DFT results

- low-density a-InGaZnO4 model with ρ = 5.24 g·cm⁻³, O atom (neighbours Zn at 2.01 Å (which has 4 O), Zn at 2.01 Å (4 O), In at 2.15 Å (6 O), In at 2.24 Å (6 O); 2.38 Å from the defect) at an O vacancy (charge +2; the missing O was bonded to 2 In and 1 Zn; nearest metals In at 2.0 Å, In at 2.1 Å, Zn at 2.3 Å, Ga at 3.1 Å and Zn at 3.2 Å), convolved with a 1 eV broadening function, energies calibrated on the observed peak of ZnO: LAK with a full core hole on r2SCAN geometries (remark: such values missed their lab check; a learned potential made the glass; includes a lasting rearrangement of the glass) rising-edge energy at 0.25 Mb in the O K-edge absorption spectrum 531.76 eV, centroid energy of the O K-edge absorption spectrum between 528 and 548 eV 538.17 eV, photon energy of the 1st of 2 absorption maxima at the oxygen K edge 533.6 eV, position of the 2nd of 2 oxygen K-edge absorption peaks 537.4 eV